First-principles data

| crystal | symmetry | system | method | remark | phonon thermal conductivity at 300 K with mean free paths limited to 20 nm by boundary scattering [W/m-K] | phonon thermal conductivity at 300 K with mean free paths limited to 100 nm by boundary scattering [W/m-K] | phonon thermal conductivity at 300 K with mean free paths limited to 1000 nm by boundary scattering [W/m-K] |
|---|---|---|---|---|---|---|---|
| 3C-SiC | F-43m | interstitial Cl, charge +1, no free-carrier scattering, 1e20 defects/cm³ | r2SCAN + T-matrix and Boltzmann transport | this method missed its lab check on dopants that give free carriers; the defect's scattering is probably a little low; may not be converged in the phonon mesh | 29.7 | 64.4 | 109 |